Simulation summary

trigonal GaAl<sub>2</sub>AsP<sub>2</sub> [P3m1] | DFT (PBEsol) | static refractive index n(0) averaged over directions: 3.095
rhombohedral MgZnSe<sub>2</sub> [R3m] | DFT (PBEsol) | static refractive index n(0) averaged over directions: 2.451
tetragonal MgCdTe<sub>2</sub> [P-4m2] | DFT (PBEsol) | static refractive index n(0) averaged over directions: 2.641
tetragonal MgGa<sub>2</sub>GeN<sub>4</sub> [I-4] | DFT (PBEsol) | static refractive index n(0) averaged over directions: 2.362